Formula, Theory, Remark, Log10 of the compensating charge per cm³
"4H-SiC crystal grown in hydrogen (10^−1 bar, 1500 °C, anion share 1) with Al incorporated at 10^17.8 cm⁻³ and then heat-treated at 1200 °C", HSE06 defect energies in mass action, "hydrogen from H2 or its compound with the anion, whichever gives it the lower chemical potential; an upper limit", 12